First-principles data

- Pd5In2Ge (space group Pbam): r2SCAN meta-GGA C_abs/V of a small sphere in water (400–700 nm) 23 μm²/μm³, C_abs/V of a small sphere in water (700–1350 nm) 5.8 μm²/μm³
- ScPt2Ga (space group P63/mmc): r2SCAN meta-GGA C_abs/V of a small sphere in water (400–700 nm) 16 μm²/μm³, C_abs/V of a small sphere in water (700–1350 nm) 6.8 μm²/μm³